Calculated properties

Formula & Symmetry & System & Method & Remark & Result \\
\hline
CaIr$_2$Al$_3$ & P4/mmm, #123 & - & HISS & without LO-TO splitting & highest zone-center phonon frequency 435 cm-1 \\
LiCdInSe$_3$ & Cm, #8 & (001) in-plane biaxial strain of -1.2% & r2SCAN+D4 & - & calculated band gap 1.56 eV \\
Zr$_6$CSb & R-3, #148 & - & TM & - & formation energy -0.48 eV/atom \\
La2SbSe & R-3m & - & OFR2 & - & volume 30.6 Å³/atom \\